| Formula | Space group | Functional | Theoretical band gap [eV] |
|---|---|---|---|
| SnSiO4 | F-43m | LDA | 3.22 |